DFT results

* ordered CdS0.5Se0.5 (P3m1, No. 156), Se_{i}⁰, 36 atoms per supercell, pure elements as reference: DFT-PBE defect formation energy 1.48 eV
* Cu3In2AlO6 (C2/m, No. 12), V_{In}⁰, 36 atoms per supercell, pure elements as reference: DFT-r2SCAN defect formation energy 5.14 eV
* ScCu2GaO4 (P-3m1, No. 164), V_{Ga}⁰, 32 atoms per supercell, pure elements as reference: SevenNet-0 (machine-learned potential) defect formation energy 5.97 eV
* KZn4As3 (P4/mmm, No. 123), Zn_{As}⁰ (8-fold site), 32 atoms per supercell, pure elements as reference: DFT (LDA) (remark: doubtful: it includes the strain energy of another functional's geometry) defect formation energy 1.51 eV